With HSE06 with spin-orbit coupling where it matters, at 300 K, we obtain for B8 BeSe a HSE06 hole DOS mass of 1.14 m₀.

Calculations on tetragonal TlInGa₂Se₄ (space group I422, tetragonal) with HSE06 with spin-orbit coupling where it matters, at 300 K yield a HSE06 hole DOS mass of 1.05 m₀.